Simulation summary

Task: estimate the HSE06+BSE result for C3H9ClSi [P21/m].
Answer: binding energy of the lowest zero-momentum exciton 1.574 eV, energy of the lowest optically active exciton 5.675 eV and refractive index at λ = 589 nm from the Bethe–Salpeter equation 1.683

Task: estimate the BLYP result for WAu3 [Pmmn] (-0.75% uniaxial strain along [010]).
Answer: near-Fermi-level density of states (DOS, window half-width ≈ 0.2 eV) 1.250 states/eV per atom, energy relative to the unstrained structure 0.334 meV/atom and uniaxial tensile stress (negative in compression) -0.979 GPa

Task: estimate the rigid-ion Morse (force field) result for rutile tin(IV) oxide [P4₂/mnm] (-1.5% biaxial strain in the (100) plane).
Answer: energy relative to the unstrained structure 5.582 meV/atom and direction-averaged in-plane stress σ_ip (positive for tension) -5.051 GPa

Task: estimate the PET-OMat-S (machine-learned potential) result for CuCo₄Ti₃ [R-3m].
Answer: ΔH_f -0.34 eV per atom

Task: estimate the SevenNet-l3i5 (machine-learned potential) result for Cr₂Zr₂CN₃ [Imm2].
Answer: ΔH_f -0.71 eV per atom

Q: What does DFT-PBEsol give for Ga₃NAs₂ [P3m1]?
A: The cell volume per atom is 18.8 A^3/atom.

Q: What does PET-OMAD-S (machine-learned potential) give for BiIn₄ [P-3m1] (remark: without LO-TO splitting)?
A: The maximum zone-center phonon frequency (no LO-TO splitting) is 108 cm-1.

Task: estimate the DFT-PBEsol result for Pd6CdSb [P4/mmm].
Answer: near-Fermi-level density of states (DOS, window half-width ≈ 0.2 eV) 0.677 states/eV per atom

Q: What does PET-MAD-S 1.6 (machine-learned potential) give for MoCa₂SrN₄ [Pmn2₁]?
A: The bulk modulus B is 80 GPa.

Task: estimate the DFT (r2SCAN) result for Pb₂CdBeAs₄ [I-4].
Answer: cell volume per atom 26.5 A^3/atom

Task: estimate the DFT-PBEsol result for CuSc₄O₇ [C2/m].
Answer: near-Fermi-level density of states (DOS, window half-width ≈ 0.4 eV) 0.068 states/eV per atom

Task: estimate the DFT-PBEsol result for ordered SnS₀.₂Te₀.₈ [R-3m].
Answer: cell volume per atom 29.4 A^3/atom

Task: estimate the DFT (r2SCAN) result for YO₃ [Cmcm].
Answer: ΔH_f -2.32 eV per atom

Task: estimate the DFT (r2SCAN) result for MoWP₂Sb₂ [Cm].
Answer: lattice parameter along the a axis 12.04 Å, lattice parameter b 3.285 Å, unit-cell parameter c 5.445 Å, ρ_calc 9.024 g/cm^3, average nearest-neighbor distance ⟨d_NN⟩ 2.505 Å and ∠(a, c) of the conventional cell 90.14 °

Q: What does DFT-PBEsol give for Co5Pd [P4/mmm] (-1.5% biaxial strain in the (110) plane)?
A: The near-Fermi-level density of states (DOS, window half-width ≈ 0.2 eV) is 1.119 states/eV per atom, the spin polarization near E_F is -72.04 %, the largest atomic spin magnetic moment is 1.691 Bohr magnetons and the direction-averaged in-plane stress σ_ip (positive for tension) is -4.847 GPa.

Q: What does DFT (r2SCAN) give for scandium orthoniobate (ScNbO₄) [I4₁/amd]?
A: The conduction-band effective mass is 0.99 m0.